indium zinc oxide (amorphous, 1 In per 5 Zn), O atom (of a hydroxyl; neighbours Zn at 1.98 Å (which has 3 O), Zn at 2.02 Å (4 O), Zn at 2.34 Å (6 O); H at 1.002 Å; 1.0 Å from the defect) at interstitial H (charge -1; as a hydroxyl; nearest metals Zn at 2.4 Å, Zn at 2.5 Å, Zn at 2.7 Å, Zn at 2.8 Å and Zn at 2.8 Å) by LAK ΔSCF on r2SCAN geometries (remark: a learned potential made the glass; it may ionize in a larger cell; metals trap two of the electrons, and in HSE06 such forms are almost never as stable as charge +1; without the cell's charged background, about 0.2 eV higher per unit of positive charge) → ΔEB(O 1s) with respect to the pristine-film O average 0.47 eV
pristine monoclinic HfO2(-111) slab after swapping 6.9 O atoms per nm² for 2 Br atoms each, removal of one surface atom as HfBr4(g), surface area of 1.31 nm² per cell by HSE06//r2SCAN+rVV10 (remark: not checked against measurements; a rebuilt layer, which a real surface needn't reach; an upper bound) → E_rem, lowest value among the sites found, any ligands sourced from the surface -0.42 eV
a single Pt adatom on graphene under 1.5% of biaxial tension by r2SCAN+rVV10 → nearest-neighbour distance to C at the saddle point for the most facile hop 2.01 angstrom, adatom z coordinate at the saddle point of the easiest hop, with the clean surface's topmost atom at z = 0 2.10 angstrom, QTAIM (Bader) charge at the saddle point of the lowest-barrier hop 0.05 e, abs(μ_spin) on the adatom (Hirshfeld, easiest-hop saddle) 0.00 μB
polar orthorhombic (Pca21) Hf0.5Zr0.5O2 with Se on 1.56% of the anion sites, stress-free, one quasi-random Hf16Zr16O63Se cell, lowest unconstrained path found for polarization reversal in 32 formula units by r2SCAN+rVV10 (remark: not checked against measurements) → polarisation switching barrier 47.1 meV per formula unit